An O atom (bonded to C, and to Al of the surface; O-C 1.24 Å, O-surface Al 1.95 Å) of intact adsorbed dicobalt hexacarbonyl tert-butylacetylene on clean (0001) face of Al2O3 in the alpha phase (surface coverage 0.73 nm⁻²) was studied in r2SCAN ΔSCF on r2SCAN+rVV10 geometries (remark: its lab check passed, but had no case like this; a bond of the surface opens; less sure, as electrons probably drifted into a level that the hole pulls down), where its EB(O 1s) (adsorbate-free surface E_vac = 0, calibrated to one experimental line) equals 537.75 eV, its O 1s chemical shift referenced to the substrate's own O 1s line equals 2.41 eV and its final-state term of ΔEB(O 1s) relative to the substrate peak equals -0.03 eV.
An In atom (bonded to 5 O at 2.08 to 2.25 Å) in a-InGaZnO (In:Ga:Zn = 10:1:1) (quenched structure 5, no defects) was studied in r2SCAN (remark: such values missed their lab check, which had only other elements; a learned potential made the glass), where its ¹¹⁵In quadrupolar coupling constant C_Q equals 302 MHz and its quadrupolar asymmetry parameter ηQ equals 0.27.
Within HSE06 ΔSCF, an O atom (bonded to 1 Si at 1.61 Å, 1 Zr at 2.17 Å and 1 Hf at 2.49 Å; 2.9 Å from the defect's centre; 0.2 Å into the amorphous SiO2 from the interface) at an O vacancy with added Cl (charge 0; spin moment 1 μB; 0.6 Å into the orthorhombic Hf0.5Zr0.5O2 from the interface) in a stack of o-phase Hf0.5Zr0.5O2(100) on an amorphous SiO2 layer (remark: atoms' shifts narrowly missed their lab check; one small model of the interface; the alloy is an ordered stand-in; the mean of any spin-split line) is found to have an O 1s core-level shift relative to the same atom in the defect-free structure of -0.24 eV.
Within r2SCAN+rVV10, N2H4 on the clean bixbyite Y2O3(111) surface (adsorbed without dissociation, 0.52/nm²) is found to have a shortest N_ads–Y_surf bond distance of 2.65 Å, a minimum H-bond length, adsorbate N-H···O (H···acceptor distance) of 1.85 Å, a largest adsorption-induced change in N-H bond length of 0.031 Å and a largest Δd(N-N) on adsorption of 0.015 Å.
The reaction Si-O + NH3 → Si-NH2 + H-O of one molecule with one Si-O bond in La2Si2O7 glass (at one 1.64 Å bond selected for low product energy, attacked Si coordinated by 4 O, leaving O by 1 Si and 2 La, its other bonds at 86° and 165° to the breaking bond) was studied in r2SCAN on r2SCAN+rVV10 geometries (remark: the same calculation in r2SCAN+rVV10 missed its lab check on reaction energies; a learned potential made the glass; other bonds change too; the search is unsure in glasses with a metal), where its ΔE_rxn (vs. free molecule + empty glass, negative = favourable) equals 0.01 eV.
Within PBEsol, the band of the rock of CH3 bonded to C (mixed with the symmetric N-C stretch of CH bonded to two C and N; the 4th highest in wavenumber of 5 such; one mode per cell) at the reacting site after the step SiH3(NiPr2) → SiH3* + NiPr2* on clean (0001) surface of ruthenium (cell covering 1.0 square nanometres) (remark: such values missed their lab check in r2SCAN+rVV10; the product may have lower forms) is found to have a harmonic normal-mode frequency of 644 cm⁻¹.
Within HSE06, Bi on S's site in wurtzite CdS in P63mc (remark: not checked against measurements) is found to have an emission linewidth at room temperature for hole capture by the -1 charge state of 0.34 eV.
the reaction TiCpCl3* → Ti(cyclo[CCHCHCHCH])Cl3* + H* on Al-terminated γ-TiAl(110) precovered with 6.6 H per nm² (1.37 nm² cell) was studied in harmonic transition-state theory on optB88-vdW//rev-vdW-DF2 (remark: the same calculation in rev-vdW-DF2 missed its lab check on clean surfaces' barriers; the layer rearranges into a lower form than its reference; the layer has a lower arrangement that the search missed; counts from the reactant's rearranged layer; the top may be too high, as its layer is in a higher form than the reactant's; may be too fast, as any rise to the separated fragments isn't counted), where its base-10 logarithm of the forward reaction rate constant in s⁻¹ at 200 °C equals -0.1, its base-10 logarithm of the forward reaction rate constant in s⁻¹ at 300 °C equals 2.1 and its base-10 logarithm of the forward reaction rate constant in s⁻¹ at 400 °C equals 3.7.
The band of the antisymmetric C-H stretch of CH3 bonded to Ir (2 modes per cell) at the reacting site after the step SiMe3* → SiMe2* + Me* (earlier: SiMe3(NMe2) dissociates at its bond to NMe2) on bare Ir(111) (1.0 nm² cell) was studied in r2SCAN+rVV10 (remark: not checked against measurements; the product may have lower forms), where its infrared intensity I⊥ (per cell, field perpendicular to the surface plane) equals 0.3 km/mol.
Within LAK on r2SCAN geometries, InAlP2 in the P-4m2 structure with 6.25% substitution of In by C (6.8×10²⁰ cm⁻³) (ordered alloy, neutral dopant supercell, cell not relaxed after doping (undoped r2SCAN lattice), m site, no spin-orbit) (remark: not checked against measurements; another form is close in energy, and other methods may prefer it) is found to have a C contribution to the conduction band minimum of 1.3 % and a difference in conduction band edge energy between spin channels (minority minus majority) of -0.017 eV.
Within r2SCAN, the 14 O atoms (those within 4 Å of the defect) at an O vacancy holding one H (charge -1; as H on metal; the missing O was bonded to 2 In and 1 Ga; nearest metals In at 1.9 Å, Ga at 1.9 Å, In at 2.4 Å, Zn at 2.6 Å and Zn at 3.3 Å) in amorphous In-Ga-Zn oxide (In:Ga:Zn = 2:1:3) (remark: not checked against measurements; a learned potential made the glass; it may ionize in a larger cell; metals trap two of the electrons, and in HSE06 such forms are almost never as stable as charge +1; without the cell's charged background, about 0.2 eV higher per unit of positive charge) is found to have an average initial-state O 1s core-level binding energy shift relative to the same atoms in the defect-free structure of -0.08 eV.
The point defect Mo_Sr in cubic STO in Pm-3m, no. 221 was studied in r2SCAN (remark: the spin is unsure), where its local magnetic moment on the Mo atom in charge state +1, within its PAW sphere equals 2.46 μB.
Within ωB97M-V without VV10//ωB97X-D3(BJ), gaseous BPhCl2 (name: dichloro(phenyl)borane) (remark: not checked against measurements) is found to have an electronic contribution to the mean static polarizability of 16.8 Å3.
An O atom (bonded to 1 In and 2 Ga; 3.73 Å from the defect) at interstitial H (charge -1; as a hydroxyl; nearest metals Ga at 2.4 Å, Ga at 2.5 Å, Ga at 2.8 Å, In at 2.9 Å and In at 3.2 Å) in amorphous indium-gallium oxide (1:2 In:Ga) was studied in r2SCAN (remark: not checked against measurements; a learned potential made the glass; metals trap two of the electrons, and in HSE06 such forms are almost never as stable as charge +1; includes a lasting rearrangement of the glass; without the cell's charged background, about 0.2 eV higher per unit of positive charge; with the core hole its sign may differ), where its O 1s XPS binding energy shift (initial-state approximation) referenced to the mean of all O sites in the defect-free film equals -0.43 eV and its initial-state O 1s core-level binding energy shift relative to the same atom in the defect-free structure equals -0.04 eV.
The 13 O atoms (those within 4 Å of the defect) at interstitial H (charge -1; as H on metal; nearest metals Zn at 1.8 Å, In at 1.9 Å, Ga at 2.6 Å, Ga at 3.0 Å and In at 3.0 Å) in a-InGaZnO (In:Ga:Zn = 3:2:1) was studied in r2SCAN (remark: not checked against measurements; a learned potential made the glass; usually not the lowest form at this charge; without the cell's charged background, about 0.2 eV higher per unit of positive charge), where its average initial-state O 1s core-level binding energy shift relative to the same atoms in the defect-free structure equals -0.10 eV.
The (Ge_Zr + Nb_Zr) complex in baddeleyite (zirconium dioxide) (charge 0, spin 1/2, about C1 symmetry, nucleus: Ge with 3 O at 1.84 to 1.86 Å, part of the defect and with the most spin) was studied in r2SCAN on HSE06 geometries (remark: this charge is never the stable one), where its germanium-73 quadrupole coupling constant (QCC) equals 30.8 MHz and its Voronoi spin population of the atom equals 0.470 electrons.
Within r2SCAN, W at a Co site of the [001] Σ5 (310) symmetric tilt grain boundary in C1 (CaF2-type) CoSi2 (one solute per 0.89 nm² of boundary area) (remark: not checked against measurements; a lower, rearranged form isn't counted; the host has moments that may be an artifact; the fracture surfaces are metastable) is found to have a Rice-Wang change in work of separation per solute atom, solute at its most stable site on either fracture surface (negative if embrittling) of -0.36 eV, a change in work of separation per unit area (solute at its most stable site on either fracture surface) of -0.06 J/m2 and a free-surface segregation energy from its most stable form, off the lattice sites beside an empty Co site, in bulk CoSi2 (negative if bound) (solute at its most stable site on either fracture surface) of -2.54 eV.
The (P_C + C_i) complex in 4H-silicon carbide (hexagonal C site, spin moment 1 μB in charge state 0 and 0 μB in charge state -1) was studied in HISS (remark: such barriers missed their lab check, and real ones can be far lower), where its classical barrier to electron trapping by the defect in charge state 0, from configuration-coordinate curves equals 0.26 eV and its non-radiative electron-capture barrier by Marcus theory, starting from charge state 0 equals 0.14 eV.
Ta diffusion along the coincidence interface of Rh(111) with Si-terminated 3C-SiC(111) (4:3 supercell match, relative rotation 30°, with the strain (0.7% and 0.7%) applied to SiC) was studied in RPBE (remark: the same calculation in r2SCAN missed its lab check; an idealized interface), where its ΔE_sub of Ta relative to the most stable Ta state there equals 0.00 eV and its energy of substitutional Ta paired with an Rh-site vacancy, relative to the lowest-energy Ta state there equals 1.16 eV.
Ni(CH2CHCH2)2* dissociation to Ni(CH2CHCH2)(CH2CCH2)* + H* on the (111) face of Si-terminated NiSi2 carrying 2.6 N(CH3)2 per nm² (1.15 nm² of surface per periodic cell) was studied in harmonic transition-state theory on optB88-vdW//rev-vdW-DF2 (remark: the same calculation in rev-vdW-DF2 missed its lab check on clean surfaces' barriers; the barrier may be too low, as DFT didn't follow the whole path; may be too fast, as any rise to the separated fragments isn't counted), where its base-10 logarithm of the forward reaction rate constant in s⁻¹ at 200 °C equals -1.2, its base-10 logarithm of the forward reaction rate constant in s⁻¹ at 300 °C equals 1.5, its base-10 logarithm of the forward reaction rate constant in s⁻¹ at 400 °C equals 3.4 and its log10 of the reactive sticking probability at 300 °C, assuming no blocking by the layer equals 0.0.
the reaction HfH(cyclo[CCHCHCHCH])(Cp)* → HfH(Cp)* + cyclo[CCHCHCHCH]* on Hf/N-terminated HfN(100) was studied in RPBE//rev-vdW-DF2 (remark: the saddle has no imaginary mode on a rigid slab), where its forward activation barrier from the adsorbed reactant equals 1.78 eV.
Within r2SCAN, an O atom (bonded to 2 Ga and 1 Zn at 1.84 to 2.03 Å) in a-InGaZnO (In:Ga:Zn = 1:2:1) (quenched structure 5, no defects) (remark: such values missed their lab check; a learned potential made the glass) is found to have a ¹⁷O quadrupole coupling constant (C_Q) of 5.15 MHz and a quadrupolar asymmetry parameter ηQ of 0.55.
Within optB88-vdW//rev-vdW-DF2, the reaction Al(iPr-amd)(CH3)* → Al(CH3)* + iPr-amd* on Al/Cu-terminated θ-CuAl2(101) (iPr-amd: N,N'-diisopropylacetamidinate) (remark: this method puts whole depositions too far uphill) is found to have a reaction energy with each species adsorbed separately of 0.49 eV.
Within HSE06, a Si vacancy near the interface in a Hf0.5Zr0.5O2/SiO2/Si(001) stack (in Si, 1.7 Å from interface 1 (upper Si(001) face in contact with SiO2), site coordinated by 4 Si) (remark: one site in one model; one charge is only metastable; includes a wider rearrangement of the stack; this method missed its lab check; includes rebonding) is found to have an E − Ev of Si for the vertical -1 → 0 transition of 0.47 eV, an E_rel (q: -1 → 0, after the vertical transition) of 0.86 eV and a ΔQ between the relaxed geometries of charge states 0 and -1 of 12.7 amu^½ Å.